Computed values

corundum (aluminum(III) oxide), aluminum-site carbon next to aluminum-site silicon, charge +2, atom: C with 3 O at 1.30 Å, part of the defect | HSE06 ΔSCF on r2SCAN geometries (remark: such values missed their lab check) | core-level C 1s binding-energy shift (relative to C on Al's site at charge +1) 0.33 eV
dehydrated a-SiO₂ surface carrying free OH groups (1.4 per nm²) alongside strained, exposed Si atoms, C atom (bonded to 3 H and C) of intact adsorbed BuSH, surface concentration Γ = 0.69 nm⁻² | r2SCAN ΔSCF on r2SCAN+rVV10 geometries (remark: not checked against measurements; one small patch, and a learned potential made the glass; the surface is metastable, as it has a lower form) | core-level C 1s binding-energy shift (relative to C bonded to 3 H and C in gaseous BuSH) -0.37 eV | initial-state part of the C 1s shift (relative to C bonded to 3 H and C in gaseous BuSH) 0.40 eV | final-state (screening) part of the C 1s shift (relative to C bonded to 3 H and C in gaseous BuSH) -0.77 eV
(2×2)-O/Ru(0001) (0.25 ML, hcp hollow), C atom (in CO; bonded to O, and to Ru of the surface) of the adsorbed product of the step Ru(dmbd)(CO)3 → Ru(dmbd)(CO)2* + CO* (dmbd = 2,3-dimethylbutadiene), surface concentration Γ = 0.99 nm⁻² | RPBE ΔSCF on r2SCAN+rVV10 geometries (remark: not checked against measurements; the product may have lower forms) | core-level C 1s binding-energy shift (relative to C bonded to O and Ru in gaseous Ru(dmbd)(CO)3, after adding the adsorbate-free surface's work function) -2.24 eV
bare Mo(110), C atom (bonded to O and 2 C, and to Mo of the surface) of intact adsorbed acetylacetone (enol), coverage 0.89 per nm² | RPBE ΔSCF on r2SCAN+rVV10 geometries (remark: not checked against measurements) | core-level C 1s binding-energy shift (relative to C bonded to O and 2 C in gaseous Hacac, 1.25, 1.43 and 1.50 Å from its heavy neighbours, after adding the adsorbate-free surface's work function) -2.28 eV
hydroxyl-covered monoclinic HfO₂(1̄11) with OH densities of 2.3 nm⁻² (terminal) and 2.3 nm⁻² (bridging), C atom (bonded to 3 H and Al, and to Hf of the surface; one of 2 alike) of intact adsorbed AlMe3, surface concentration Γ = 0.76 nm⁻² | r2SCAN ΔSCF on r2SCAN+rVV10 geometries (remark: not checked against measurements) | core-level C 1s binding-energy shift (relative to C bonded to 3 H and Al in gaseous AlMe3) -1.32 eV | initial-state part of the C 1s shift (relative to C bonded to 3 H and Al in gaseous AlMe3) 0.18 eV | final-state (screening) part of the C 1s shift (relative to C bonded to 3 H and Al in gaseous AlMe3) -1.50 eV